When zinc-blende ZnSe (space group F-43m) (+3% biaxial strain in the (111) plane) is calculated with PET-OMat-S (machine-learned potential), the strain energy is 14.99 meV per atom and the mean in-plane normal stress in the tension-positive convention is 3.205 GPa.
We ran SevenNet-0 (machine-learned potential) on Co3Pt2Cu3Al8 (space group Pmm2) (+1.2% biaxial strain in the (001) plane) and found that its strain energy is 0.755 meV per atom and its mean in-plane normal stress in the tension-positive convention is 0.728 GPa.
We ran GFN1-xTB (tight binding) on beta-Si3N4 (space group P6_3/m, no. 176) (+0.8% [0001] uniaxial strain) and found that its strain energy is 0.721 meV per atom and its uniaxial stress (tension positive) is 2.535 GPa.
When H2 K1 O3 P1 Te1 (space group Cm, no. 8) (uniaxially strained by +2.4% along [010], zero transverse strain) is calculated with SCAN, the strain energy is 1.286 meV per atom and the uniaxial stress (tension positive) is 1.309 GPa.
We ran PET-MAD-S 1.6 (machine-learned potential) on CdZn4S5 (space group R3m) (+1.5% uniaxial strain along [0001]) and found that its strain energy is 1.693 meV per atom and its uniaxial stress (tension positive) is 1.726 GPa.
We ran PBE on Ag1 Br1 Cl1 Li1 (space group P4/mmm, no. 123) (biaxial ε∥ = +1.2%, (100) plane) and found that its strain energy is 0.761 meV per atom and its mean in-plane normal stress in the tension-positive convention is 0.592 GPa.
When SnWO5 (space group Pm) (-2.4% uniaxial strain along [100]) is calculated with PBE, the strain energy is 4.208 meV per atom and the uniaxial stress (tension positive) is -4.227 GPa.
We ran SevenNet-0 (machine-learned potential) on defect chalcopyrite CdAl2Se4 (biaxial ε∥ = +1.6%, (001) plane) and found that its strain energy is 1.568 meV per atom and its mean in-plane normal stress in the tension-positive convention is 0.592 GPa.
We ran PBEsol on Al1 Ga1 N1 P1 (space group P3m1, no. 156) (uniaxially strained by -3% along [11-20], zero transverse strain) and found that its strain energy is 7.633 meV per atom and its uniaxial stress (tension positive) is -5.399 GPa.
When ordered Sn1.5GeSi0.5N4 (space group Pm, no. 6) (biaxial ε∥ = -1%, (001) plane) is calculated with PBEsol, the strain energy is 2.140 meV per atom and the mean in-plane normal stress in the tension-positive convention is -2.262 GPa.
We ran PET-OMat-S+D3(BJ) (machine-learned potential) on ordered AlP0.75As0.25 (space group P-4m2, no. 115) (biaxial ε∥ = +0.75%, (001) plane) and found that its strain energy is 0.874 meV per atom and its mean in-plane normal stress in the tension-positive convention is 0.885 GPa.
When TaSbO5 (space group P2/m) (+2.4% biaxial strain in the (001) plane, other dimensions held) is calculated with PET-MAD-S 1.6 (machine-learned potential), the strain energy is 22.19 meV per atom and the mean in-plane normal stress in the tension-positive convention is 11.61 GPa.
We ran PBEsol on Al2 Ga2 Ge1 O8 (space group Cm, no. 8) (+1% [001] uniaxial strain) and found that its strain energy is 0.732 meV per atom and its uniaxial stress (tension positive) is 2.407 GPa.
When Ba2 Nb1 O6 Sc1 (space group P4/mmm, no. 123) (biaxial ε∥ = -0.8%, (001) plane) is calculated with LDA, the strain energy is 2.363 meV per atom and the mean in-plane normal stress in the tension-positive convention is -3.260 GPa.
When B2 N1 P1 (space group R3m, no. 160) (+1.6% biaxial strain in (11-20), no Poisson relaxation) is calculated with LDA, the strain energy is 8.201 meV per atom and the mean in-plane normal stress in the tension-positive convention is 9.259 GPa.
When Al2 Hf1 O6 Sr1 (space group Imm2, no. 44) (biaxial ε∥ = -0.8%, (001) plane) is calculated with PBE, the strain energy is 1.460 meV per atom and the mean in-plane normal stress in the tension-positive convention is -2.486 GPa.
When sinoite (Si2N2O) (biaxial ε∥ = +2%, (100) plane) is calculated with MACE-MPA-0 (machine-learned potential), the strain energy is 8.615 meV per atom and the mean in-plane normal stress in the tension-positive convention is 5.668 GPa.
We ran Stillinger-Weber (force field) on ordered CdS0.8Se0.2 (space group R3m, no. 160) (biaxial ε∥ = +1.6%, (10-10) plane) and found that its strain energy is 5.032 meV per atom and its mean in-plane normal stress in the tension-positive convention is 1.951 GPa.
When Cr1 Mo1 N2 (space group P3m1, no. 156) (biaxial ε∥ = -1%, (0001) plane) is calculated with PET-OMat-S (machine-learned potential), the strain energy is 3.590 meV per atom and the mean in-plane normal stress in the tension-positive convention is -6.505 GPa.
We ran GFN1-xTB (tight binding) on Al2 As5 Ga4 P1 (space group Cm, no. 8) (+3% biaxial strain in (100), no Poisson relaxation) and found that its strain energy is 16.95 meV per atom and its mean in-plane normal stress in the tension-positive convention is 3.707 GPa.
When hexagonal diamond Si (space group P63/mmc) (+1.2% biaxial strain in the (0001) plane) is calculated with spline MEAM (force field), the strain energy is 3.903 meV per atom and the mean in-plane normal stress in the tension-positive convention is 2.663 GPa.
We ran PBE on Cd2 Zr1 (space group I4/mmm, no. 139) (biaxial ε∥ = -1.5%, (001) plane) (remark: doubtful) and found that its strain energy is 2.819 meV per atom.
We ran MACE-MPA-0 (machine-learned potential) on V3Co2NiSi3 (space group P3m1) (+1.6% uniaxial strain along [1-100], other dimensions held) and found that its strain energy is 2.072 meV per atom and its uniaxial stress (tension positive) is 2.993 GPa.
We ran MACE-MPA-0 (machine-learned potential) on Nb1 Si4 Ti1 (space group Amm2, no. 38) (biaxial ε∥ = -4.5%, (001) plane) and found that its strain energy is 72.14 meV per atom and its mean in-plane normal stress in the tension-positive convention is -18.38 GPa.
When ordered Ga0.5Al0.5P (space group P-4m2, no. 115) (-1.5% [100] uniaxial strain) is calculated with SevenNet-0 (machine-learned potential), the strain energy is 1.204 meV per atom and the uniaxial stress (tension positive) is -1.224 GPa.
When Mo1 O9 W2 (space group Cmmm, no. 65) (biaxial ε∥ = +1.2%, (001) plane) is calculated with PBE, the strain energy is 5.487 meV per atom and the mean in-plane normal stress in the tension-positive convention is 5.020 GPa.
We ran PBE on orthorhombic LaScO3 (+2.4% biaxial strain in (001), no Poisson relaxation) and found that its strain energy is 15.12 meV per atom and its mean in-plane normal stress in the tension-positive convention is 7.278 GPa.
We ran PET-OMat-S (machine-learned potential) on C1 In2 Mn6 N1 (space group P4/mmm, no. 123) (-1.5% biaxial strain in (001), no Poisson relaxation) and found that its strain energy is 3.426 meV per atom and its mean in-plane normal stress in the tension-positive convention is -3.444 GPa.
When SnSi3Ge4 (space group P-43m) (-2% biaxial strain in the (001) plane) is calculated with GFN1-xTB (tight binding), the strain energy is 6.507 meV per atom and the mean in-plane normal stress in the tension-positive convention is -2.189 GPa.
When As3 B4 Sb1 (space group Cm, no. 8) (biaxial ε∥ = -1%, (001) plane) is calculated with LDA, the strain energy is 2.939 meV per atom and the mean in-plane normal stress in the tension-positive convention is -3.268 GPa.
We ran PBE on ordered Si0.5Ge0.5 (space group Pmma, no. 51) (biaxial ε∥ = -0.5%, (001) plane) and found that its strain energy is 0.558 meV per atom and its mean in-plane normal stress in the tension-positive convention is -0.735 GPa.
When Co1 Fe1 Ni5 Pt1 (space group P4/mmm, no. 123) (+1.2% [110] uniaxial strain) is calculated with PET-OMat-S (machine-learned potential), the strain energy is 1.222 meV per atom and the uniaxial stress (tension positive) is 2.751 GPa.